[SevenNet-0 (machine-learned potential)] ZrGe (Pnma): average volume per atom = 19.2 Å³/atom
[r²SCAN] trigonal ordered Ga0.5Al0.5As(11-20) surface (P3m1, No. 156), t_film = 4.0 Å: theoretical direct band gap = 2.287 eV
[RPBE] monoclinic MoWTaAs3 (Pm, No. 6): theoretical E_gap = 0.00 eV
[GGA-PBEsol] orthorhombic AlGa2P3(100) surface (Imm2, No. 44), t_film = 3.9 Å: valence band maximum below the vacuum level = 5.73 eV
[GGA-PBEsol] orthorhombic MoWTa (Fmm2, No. 42) (remark: doubtful: it includes the strain energy of another functional's geometry): ΔE_f = -0.07 eV per atom
[GGA-PBEsol] tetragonal Ge5C (I-4m2, No. 119), neutral vacant Ge site (site 1 of 3), 30-atom supercell, Ge-rich conditions: defect formation energy = 0.32 eV
[GGA-PBE] trigonal Cd3MgSe2Te2(11-20) surface (P3m1, No. 156), t_film = 9.0 Å: CBM depth below vacuum = 3.95 eV
[GGA-PBE] Sn2TaS3Se3, nanosheet (remark: doubtful): E_vac − E_F = 5.43 eV